First-principles data

Task: estimate the transition-state theory on r²SCAN+rVV10 result for the reaction O-H* + Si2H6 → O-SiH2(SiH3)* + H2 on methyl-terminated amorphous SiO<sub>2</sub> with residual OH (2.8 Si-CH<sub>3</sub> and 1.4 OH per nm²), a model of SiOCH (cell footprint 1.45 nm², gas pressure set to 10 Pa) (remark: this method missed its lab check on sticking probabilities; one patch of a glass that a learned potential made; the slab may have a lower form).
Answer: Arrhenius activation energy of the reaction from the adsorbed state (250 °C) 1.47 eV, log10 of the prefactor of the reaction from the adsorbed state in s⁻¹ (250 °C) 11.4, log10 of the rate constant of the reaction from the adsorbed state in s⁻¹ (250 °C) -2.8, log10 of the reverse rate constant in s⁻¹ (250 °C) -11.2 and log10 of the reaction probability per collision (250 °C) -15.1